| Formula | Space group | System | Functional | Computed band gap [eV] | expt. |
|---|---|---|---|---|---|
| TiCu₂Al | Fm3̄m | +2% equibiaxial strain in (110) | r²SCAN+D3(BJ)-ATM | 0.00 | - |
| Hg₃CdSe₄ | R3m | - | GGA-PBEsol | 0.00 | - |
| MgP | P6̄m2 | - | r²SCAN | 0.00 | - |
| AgF₃ | R3̄c | using the CuF₃ cell parameters | vdW-DF3-opt1 | 0.00 | - |
| chalcopyrite-type ZnSnSb₂ | - | +1.2% equibiaxial strain in (001) | optPBE-vdW | 0.00 | unstrained ZnSnSb2 (chalcopyrite, I-42d): band gap 0.4 eV |
| SnC₂N₄ | Pn3̄m | - | DD-r²SCANH | 7.77 | - |
| K₃GeSe₃ | C2/m | -2.4% equibiaxial strain in (010) | r²SCAN | 2.36 | - |
| Ba₂Mg₂SeS₃ | Pmm2 | +1% strain applied along the [001] axis | HSE | 3.04 | - |